Calculated properties

Within PBEsol, strontium chromium carbide (SrCr2C2) (space group I4/mmm) ((001) biaxial strain, ε = +1%) is found to have a DOS near EF (about ±0.2 eV) of 0.884 states/eV per atom, a highest spin moment of any atom of 0.000 Bohr magnetons, an energy relative to the unstrained structure of 2.023 meV/atom and a direction-averaged in-plane stress σip (positive for tension) of 2.693 GPa.
indium nitride (InN) (space group F-43m) ((110) biaxial strain, ε = -1.5%) was studied in GFN1-xTB (tight binding), where its lowest ω_opt(Γ) (< 0 if imaginary) equals 430.1 cm^-1.